Computed values

[RPBE//rev-vdW-DF2] the reaction TiNI3* → TiI3* + N* on N/Ti-terminated TiN(100) (remark: this method puts whole depositions too far uphill): reaction energy (each species adsorbed separately) = 2.46 eV